Simulation summary

AlGa5In2P6Sb2 (#6) was studied in HSE, where its theoretical band gap equals 0.4 eV.
Within HSE12, Cu2MgSSe3Si (#8) is found to have a theoretical band gap of 2.6 eV.